formula  system  theory  remark  result
pair of neutral In and Ir atoms in vacuum  lowest-energy electronic solution found, vs. two non-interacting atoms  scalar-relativistic LDA  not checked against measurements; lacks spin-orbit coupling, which matters here  energy relative to the separated atoms at R = 1.8 Å 4.568 eV; energy relative to the separated atoms at R = 2 Å -1.197 eV; energy relative to the separated atoms at R = 2.2 Å -3.300 eV; energy relative to the separated atoms at R = 2.4 Å -3.852 eV
pair of neutral Sc and Kr atoms in vacuum  lowest-energy electronic solution found, vs. two non-interacting atoms  scalar-relativistic ωB97M-V  not checked against measurements  energy relative to the separated atoms at R = 1.2 Å 64.67 eV; energy relative to the separated atoms at R = 1.3 Å 44.92 eV; energy relative to the separated atoms at R = 1.4 Å 31.53 eV; energy relative to the separated atoms at R = 1.5 Å 22.22 eV; energy relative to the separated atoms at R = 1.6 Å 15.67 eV; energy relative to the separated atoms at R = 1.8 Å 7.753 eV
pair of neutral N and Cr atoms in vacuum  lowest-energy electronic solution found, vs. two non-interacting atoms  scalar-relativistic LDA  not checked against measurements  energy relative to the separated atoms at R = 0.8 Å 54.58 eV; energy relative to the separated atoms at R = 0.9 Å 27.66 eV; energy relative to the separated atoms at R = 1 Å 12.74 eV; energy relative to the separated atoms at R = 1.1 Å 4.069 eV; energy relative to the separated atoms at R = 1.2 Å -1.036 eV; energy relative to the separated atoms at R = 1.3 Å -3.886 eV
pair of neutral Li and Ir atoms in vacuum  lowest-energy electronic solution found, vs. two non-interacting atoms  scalar-relativistic ωB97M-V  not checked against measurements  energy relative to the separated atoms at R = 0.125 Å 9563.5 eV; energy relative to the separated atoms at R = 0.15 Å 6795.9 eV; energy relative to the separated atoms at R = 0.2 Å 3748.2 eV; energy relative to the separated atoms at R = 0.25 Å 2282.8 eV; energy relative to the separated atoms at R = 0.3 Å 1495.3 eV; energy relative to the separated atoms at R = 0.35 Å 1022.6 eV
pair of neutral Se and W atoms in vacuum  lowest-energy electronic solution found, vs. two non-interacting atoms  scalar-relativistic CCSD(T)  not checked against measurements; lacks spin-orbit coupling, which matters here  energy relative to the separated atoms at R = 1 Å 194.2 eV; energy relative to the separated atoms at R = 1.1 Å 123.5 eV; energy relative to the separated atoms at R = 1.2 Å 79.76 eV; energy relative to the separated atoms at R = 1.3 Å 50.64 eV; energy relative to the separated atoms at R = 1.4 Å 30.73 eV; energy relative to the separated atoms at R = 1.5 Å 17.66 eV
an isolated pair of neutral Cl and Sn atoms  lowest electronic state found, relative to the separate atoms  scalar-relativistic r2SCAN  not checked against measurements  energy relative to the separated atoms at R = 1.2 Å 61.20 eV; energy relative to the separated atoms at R = 1.3 Å 40.48 eV; energy relative to the separated atoms at R = 1.4 Å 25.93 eV; energy relative to the separated atoms at R = 1.5 Å 15.77 eV; energy relative to the separated atoms at R = 1.6 Å 8.759 eV; energy relative to the separated atoms at R = 1.8 Å 0.818 eV
pair of neutral P and Bi atoms in vacuum  lowest-energy electronic solution found, vs. two non-interacting atoms  scalar-relativistic r2SCAN  not checked against measurements  energy relative to the separated atoms at R = 0.3 Å 7385.8 eV; energy relative to the separated atoms at R = 0.35 Å 5000.5 eV; energy relative to the separated atoms at R = 0.4 Å 3495.1 eV; energy relative to the separated atoms at R = 0.45 Å 2497.6 eV; energy relative to the separated atoms at R = 0.5 Å 1827.4 eV; energy relative to the separated atoms at R = 0.6 Å 1044.8 eV
pair of neutral Sc and Pd atoms in vacuum  lowest-energy electronic solution found, vs. two non-interacting atoms  scalar-relativistic r2SCAN  not checked against measurements  energy relative to the separated atoms at R = 0.6 Å 952.8 eV; energy relative to the separated atoms at R = 0.7 Å 539.3 eV; energy relative to the separated atoms at R = 0.8 Å 309.1 eV; energy relative to the separated atoms at R = 0.9 Å 183.1 eV; energy relative to the separated atoms at R = 1 Å 111.3 eV; energy relative to the separated atoms at R = 1.1 Å 68.19 eV
pair of neutral Sc and Sn atoms in vacuum  lowest-energy electronic solution found, vs. two non-interacting atoms  scalar-relativistic Hartree-Fock  not checked against measurements  energy relative to the separated atoms at R = 0.6 Å 1036.2 eV; energy relative to the separated atoms at R = 0.7 Å 603.0 eV; energy relative to the separated atoms at R = 0.8 Å 372.9 eV; energy relative to the separated atoms at R = 0.9 Å 243.2 eV; energy relative to the separated atoms at R = 1 Å 164.6 eV; energy relative to the separated atoms at R = 1.1 Å 113.6 eV
pair of neutral Ge and Y atoms in vacuum  lowest-energy electronic solution found, vs. two non-interacting atoms  scalar-relativistic LDA  not checked against measurements  energy relative to the separated atoms at R = 1.3 Å 40.69 eV; energy relative to the separated atoms at R = 1.4 Å 26.03 eV; energy relative to the separated atoms at R = 1.5 Å 16.30 eV; energy relative to the separated atoms at R = 1.6 Å 9.826 eV; energy relative to the separated atoms at R = 1.8 Å 2.530 eV; energy relative to the separated atoms at R = 2 Å -0.897 eV
pair of neutral He and La atoms in vacuum  lowest-energy electronic solution found, vs. two non-interacting atoms  scalar-relativistic LDA  not checked against measurements  energy relative to the separated atoms at R = 0.35 Å 667.3 eV; energy relative to the separated atoms at R = 0.4 Å 483.0 eV; energy relative to the separated atoms at R = 0.45 Å 360.9 eV; energy relative to the separated atoms at R = 0.5 Å 275.3 eV; energy relative to the separated atoms at R = 0.6 Å 165.0 eV; energy relative to the separated atoms at R = 0.7 Å 101.1 eV
pair of neutral Ga and Se atoms in vacuum  lowest-energy electronic solution found, vs. two non-interacting atoms  scalar-relativistic ωB97M-V  not checked against measurements  energy relative to the separated atoms at R = 1.2 Å 42.85 eV; energy relative to the separated atoms at R = 1.3 Å 26.62 eV; energy relative to the separated atoms at R = 1.4 Å 15.89 eV; energy relative to the separated atoms at R = 1.5 Å 8.760 eV; energy relative to the separated atoms at R = 1.6 Å 4.045 eV; energy relative to the separated atoms at R = 1.8 Å -0.941 eV
pair of neutral K and Kr atoms in vacuum  lowest-energy electronic solution found, vs. two non-interacting atoms  scalar-relativistic r2SCAN  not checked against measurements  energy relative to the separated atoms at R = 1.2 Å 68.80 eV; energy relative to the separated atoms at R = 1.3 Å 50.15 eV; energy relative to the separated atoms at R = 1.4 Å 37.02 eV; energy relative to the separated atoms at R = 1.5 Å 27.21 eV; energy relative to the separated atoms at R = 1.6 Å 20.00 eV; energy relative to the separated atoms at R = 1.8 Å 10.70 eV
an isolated pair of neutral Ru and Xe atoms  lowest electronic state found, relative to the separate atoms  scalar-relativistic ωB97M-V  not checked against measurements  energy relative to the separated atoms at R = 0.35 Å 8922.9 eV; energy relative to the separated atoms at R = 0.4 Å 6164.0 eV; energy relative to the separated atoms at R = 0.45 Å 4456.3 eV; energy relative to the separated atoms at R = 0.5 Å 3315.4 eV; energy relative to the separated atoms at R = 0.6 Å 1892.5 eV; energy relative to the separated atoms at R = 0.7 Å 1096.1 eV
pair of neutral Cl and Ga atoms in vacuum  lowest-energy electronic solution found, vs. two non-interacting atoms  scalar-relativistic ωB97M-V  not checked against measurements  energy relative to the separated atoms at R = 1.8 Å -3.035 eV; energy relative to the separated atoms at R = 2 Å -4.510 eV
pair of neutral Zn and Hg atoms in vacuum  lowest-energy electronic solution found, vs. two non-interacting atoms  scalar-relativistic r2SCAN  not checked against measurements  energy relative to the separated atoms at R = 2.4 Å 0.344 eV; energy relative to the separated atoms at R = 2.6 Å 0.070 eV; energy relative to the separated atoms at R = 2.8 Å -0.036 eV
pair of neutral Ru and W atoms in vacuum  lowest-energy electronic solution found, vs. two non-interacting atoms  scalar-relativistic MP2  not checked against measurements; lacks spin-orbit coupling, which matters here; far from CCSD(T), as second order isn't enough  energy relative to the separated atoms at R = 1.4 Å 19.78 eV; energy relative to the separated atoms at R = 1.5 Å 6.996 eV; energy relative to the separated atoms at R = 1.6 Å -0.894 eV; energy relative to the separated atoms at R = 1.8 Å -5.664 eV
pair of neutral I and Pt atoms in vacuum  lowest-energy electronic solution found, vs. two non-interacting atoms  scalar-relativistic Hartree-Fock  not checked against measurements; lacks spin-orbit coupling, which matters here  energy relative to the separated atoms at R = 1.2 Å 141.5 eV; energy relative to the separated atoms at R = 1.3 Å 91.51 eV; energy relative to the separated atoms at R = 1.4 Å 58.59 eV; energy relative to the separated atoms at R = 1.5 Å 37.34 eV; energy relative to the separated atoms at R = 1.6 Å 23.51 eV; energy relative to the separated atoms at R = 1.8 Å 8.568 eV
pair of neutral Ga and Ir atoms in vacuum  lowest-energy electronic solution found, vs. two non-interacting atoms  scalar-relativistic PBE0  not checked against measurements  energy relative to the separated atoms at R = 0.8 Å 472.5 eV; energy relative to the separated atoms at R = 0.9 Å 285.9 eV
pair of neutral Al and Ar atoms in vacuum  lowest-energy electronic solution found, vs. two non-interacting atoms  scalar-relativistic ωB97M-V  not checked against measurements  energy relative to the separated atoms at R = 0.4 Å 1134.4 eV; energy relative to the separated atoms at R = 0.45 Å 827.2 eV; energy relative to the separated atoms at R = 0.5 Å 611.9 eV; energy relative to the separated atoms at R = 0.6 Å 356.6 eV; energy relative to the separated atoms at R = 0.7 Å 225.1 eV; energy relative to the separated atoms at R = 0.8 Å 151.8 eV
pair of neutral Ni and Re atoms in vacuum  lowest-energy electronic solution found, vs. two non-interacting atoms  scalar-relativistic r2SCAN  not checked against measurements  energy relative to the separated atoms at R = 0.35 Å 7471.0 eV; energy relative to the separated atoms at R = 0.4 Å 5033.0 eV; energy relative to the separated atoms at R = 0.45 Å 3510.8 eV; energy relative to the separated atoms at R = 0.5 Å 2516.0 eV; energy relative to the separated atoms at R = 0.6 Å 1342.8 eV; energy relative to the separated atoms at R = 0.7 Å 724.6 eV
pair of neutral K and Os atoms in vacuum  lowest-energy electronic solution found, vs. two non-interacting atoms  scalar-relativistic PBE0  not checked against measurements  energy relative to the separated atoms at R = 0.3 Å 8279.4 eV; energy relative to the separated atoms at R = 0.35 Å 5541.4 eV; energy relative to the separated atoms at R = 0.4 Å 3818.2 eV; energy relative to the separated atoms at R = 0.45 Å 2683.5 eV; energy relative to the separated atoms at R = 0.5 Å 1931.8 eV; energy relative to the separated atoms at R = 0.6 Å 1071.6 eV
an isolated pair of neutral Sr and Nb atoms  lowest electronic state found, relative to the separate atoms  scalar-relativistic r2SCAN  not checked against measurements  energy relative to the separated atoms at R = 2.2 Å 0.460 eV; energy relative to the separated atoms at R = 2.4 Å -0.520 eV; energy relative to the separated atoms at R = 2.6 Å -1.004 eV
pair of neutral Ne and V atoms in vacuum  lowest-energy electronic solution found, vs. two non-interacting atoms  scalar-relativistic PBE0  not checked against measurements  energy relative to the separated atoms at R = 0.4 Å 1000.8 eV; energy relative to the separated atoms at R = 0.45 Å 712.5 eV; energy relative to the separated atoms at R = 0.5 Å 511.2 eV; energy relative to the separated atoms at R = 0.6 Å 278.0 eV; energy relative to the separated atoms at R = 0.7 Å 164.1 eV; energy relative to the separated atoms at R = 0.8 Å 104.2 eV
pair of neutral Ag and Cs atoms in vacuum  lowest-energy electronic solution found, vs. two non-interacting atoms  scalar-relativistic LDA  not checked against measurements  energy relative to the separated atoms at R = 0.8 Å 710.9 eV; energy relative to the separated atoms at R = 0.9 Å 450.1 eV; energy relative to the separated atoms at R = 1 Å 282.7 eV; energy relative to the separated atoms at R = 1.1 Å 178.4 eV; energy relative to the separated atoms at R = 1.2 Å 113.9 eV; energy relative to the separated atoms at R = 1.3 Å 73.66 eV
pair of neutral Al and Co atoms in vacuum  lowest-energy electronic solution found, vs. two non-interacting atoms  scalar-relativistic CCSD(T)  not checked against measurements; less sure, as one determinant describes the pair poorly  energy relative to the separated atoms at R = 1.1 Å 32.89 eV; energy relative to the separated atoms at R = 1.8 Å 0.394 eV
pair of neutral Cd and Hf atoms in vacuum  lowest-energy electronic solution found, vs. two non-interacting atoms  scalar-relativistic PBE0  not checked against measurements  energy relative to the separated atoms at R = 0.4 Å 7745.6 eV; energy relative to the separated atoms at R = 0.45 Å 5345.9 eV; energy relative to the separated atoms at R = 0.5 Å 3768.8 eV; energy relative to the separated atoms at R = 0.6 Å 2025.2 eV; energy relative to the separated atoms at R = 0.7 Å 1156.7 eV; energy relative to the separated atoms at R = 0.8 Å 676.0 eV
pair of neutral Hg and Tl atoms in vacuum  lowest-energy electronic solution found, vs. two non-interacting atoms  scalar-relativistic r2SCAN  not checked against measurements; lacks spin-orbit coupling, which matters here  energy relative to the separated atoms at R = 1.2 Å 173.0 eV; energy relative to the separated atoms at R = 1.3 Å 114.5 eV; energy relative to the separated atoms at R = 1.4 Å 75.53 eV; energy relative to the separated atoms at R = 1.5 Å 50.09 eV; energy relative to the separated atoms at R = 1.6 Å 32.88 eV; energy relative to the separated atoms at R = 1.8 Å 13.94 eV
an isolated pair of neutral La and Os atoms  lowest electronic state found, relative to the separate atoms  scalar-relativistic MP2  not checked against measurements; less sure, as one determinant describes the pair poorly  energy relative to the separated atoms at R = 0.8 Å 839.7 eV
pair of neutral Cu and Ir atoms in vacuum  lowest-energy electronic solution found, vs. two non-interacting atoms  scalar-relativistic LDA  not checked against measurements  energy relative to the separated atoms at R = 0.8 Å 430.9 eV; energy relative to the separated atoms at R = 0.9 Å 253.8 eV
pair of neutral Ir and Tl atoms in vacuum  lowest-energy electronic solution found, vs. two non-interacting atoms  scalar-relativistic Hartree-Fock  not checked against measurements; lacks spin-orbit coupling, which matters here  energy relative to the separated atoms at R = 2 Å 5.174 eV; energy relative to the separated atoms at R = 2.2 Å 1.641 eV; energy relative to the separated atoms at R = 2.4 Å -0.008 eV
pair of neutral Ga and Te atoms in vacuum  lowest-energy electronic solution found, vs. two non-interacting atoms  scalar-relativistic LDA  not checked against measurements  energy relative to the separated atoms at R = 0.3 Å 9700.1 eV; energy relative to the separated atoms at R = 0.35 Å 6530.1 eV; energy relative to the separated atoms at R = 0.45 Å 3253.7 eV; energy relative to the separated atoms at R = 0.5 Å 2324.1 eV; energy relative to the separated atoms at R = 0.6 Å 1283.0 eV; energy relative to the separated atoms at R = 0.7 Å 761.9 eV